| compound | space group | system | functional | remark | result |
|---|---|---|---|---|---|
| Ba3NTe | Cmcm, orthorhombic | - | DFT-r2SCAN | - | density ρ 5.23 g cm⁻³; energy relative to competing phases 98 meV/atom; cohesive energy 3.75 eV/atom; electronic density of states at the Fermi level N(E_F) 0.32 per eV per atom |
| Sn2(BF4)F3 | P3m1 | no spin | r2SCAN+rVV10 | - | formation energy -2.71 eV/atom |
| Ti2W2Pt2C3 | P-3m1, trigonal | (0001) slab | DFT-r2SCAN | - | surface energy per unit area 1.59 J/m^2 |
| Tc3As7 | Im-3m | - | r2SCAN+rVV10 | - | density ρ 8.15 g cm⁻³; energy relative to competing phases 6 meV/atom; cohesive energy 4.40 eV/atom; electronic density of states at the Fermi level N(E_F) 0.44 per eV per atom |
| Ba3NiNb2O9 | P63/mmc, hexagonal | - | DFT-PBEsol | - | K_0 127 GPa |
| PdAs2 | Pa-3 | (201) surface | DFT-r2SCAN | - | surface energy per unit area 1.09 J/m^2 |
| ThSi2N4 | Pnma, orthorhombic | - | DFT-r2SCAN | - | net magnetization 0.00 μB per atom |
| RbNbO2 | P63/mmc, hexagonal | - | DFT-r2SCAN | - | net magnetization 0.00 μB per atom |
| CsSi | P42/nmc | - | r2SCAN+rVV10 | - | density ρ 3.52 g cm⁻³; energy relative to competing phases 12 meV/atom; cohesive energy 2.98 eV/atom |
| Ti2Ru3Sb | P-3m1, trigonal | - | DFT-r2SCAN | - | rigidity modulus 52 GPa; Young's modulus of elasticity 145 GPa |
| LaZn2Ga4 | P-4m2, tetragonal | - | DFT-PBEsol | - | formation energy -0.30 eV/atom |
| NiAs-type AlAs | P63/mmc, hexagonal | (11-22) slab | DFT-r2SCAN | - | r²SCAN adsorption energy of Cl -1.41 eV |
| AgTaO3 | R-3 | - | DFT-r2SCAN | - | net magnetization 0.00 μB per atom |
| LaMgBePN4 | P1, triclinic | - | DFT-HSE06 | - | net magnetization 0.00 μB per atom |
| Ir2CuGa3 | C2, monoclinic | (110) slab | DFT-r2SCAN | - | surface energy per unit area 1.41 J/m^2 |
| Na3CuF6 | Ia-3 | - | r2SCAN+U | - | K_0 51 GPa |
| Ba2ThTiO6 | R-3, rhombohedral | - | DFT-r2SCAN | - | density ρ 7.00 g cm⁻³; energy relative to competing phases 74 meV/atom; cohesive energy 6.66 eV/atom |
| SrCaZr10Bi2N5 | Cmcm, orthorhombic | - | DFT-r2SCAN | - | formation energy -1.27 eV/atom |
| ordered BaZr0.125Ti0.875O3 | I4mm, tetragonal | - | DFT-r2SCAN | - | average volume per atom 13.2 Å³ per atom |
| thulium iron garnet (Tm3Fe5O12) | - | - | r2SCAN+U+rVV10 | 4f levels left out | theoretical band-gap energy 2.20 eV |
| Ti5Ga2 | P21/m, monoclinic | (20-1) slab | DFT-PBEsol | - | surface energy per unit area 2.17 J/m^2 |
| Mg20Ti7O26 | R3m, rhombohedral | - | DFT-r2SCAN | the magnetic order is undecided | net magnetization 0.00 μB per atom |
| W4As | P4/nmm, tetragonal | - | DFT-r2SCAN | - | K_0 104 GPa |
| ramsdellite TiO2 | Pnma, orthorhombic | - | r2SCAN+U | - | net magnetization 0.00 μB per atom |
| Cs6LiGa4NbS12 | C2, monoclinic | - | DFT-r2SCAN | - | formation energy -1.33 eV/atom |
| Cs2Sr3Ti4O11F2 | Fmm2, orthorhombic | (100) slab | DFT-r2SCAN | - | surface energy per unit area 0.06 J/m^2 |
| Mg9(CN2)7(OH)2F2 | P-3m1 | (0001) surface | DD-RSH-CAM, as a correction to r2SCAN+rVV10 | - | ionisation energy of the most stable surface (DD-RSH-CAM) 3.99 eV; EA (DD-RSH-CAM) 0.83 eV |
| SrNiO3 | Pnma, orthorhombic | - | DFT-r2SCAN | - | K_0 96 GPa |
| Ni3B | Pnma, orthorhombic | (210) slab, non-spin-polarized | DFT-r2SCAN | - | surface energy per unit area 2.82 J/m^2 |
| corundum-type Mg4Ta2O9 | - | Cu_i center | r2SCAN, against HSE06's band edges | - | position of the defect's donor level below E_CBM 1.00 eV; ionization energy of the deepest defect level, measured from the nearer band edge 2.67 eV |
| ordered Zn2Ge0.75Si0.25O4 | P-4, tetragonal | H_i center | the study of a defect in DD-RSH-CAM (with r2SCAN's lattice and size correction) | - | defect acceptor level above the VBM (DD-RSH-CAM) 5.55 eV; deepest defect level from the nearest band edge (DD-RSH-CAM) 0.51 eV; depth of the hydrogen interstitial donor level below the conduction band edge, from DD-RSH-CAM 0.51 eV; ΔE_form(H_i, q = +1, E_F = E_VBM) from DD-RSH-CAM with a H2(g) reservoir -3.64 eV |
| Mn3Fe2Ge2Si | Cm, monoclinic | - | DFT-r2SCAN | - | density ρ 6.84 g cm⁻³; energy relative to competing phases 121 meV/atom; cohesive energy 4.04 eV/atom; electronic density of states at the Fermi level N(E_F) 0.49 per eV per atom |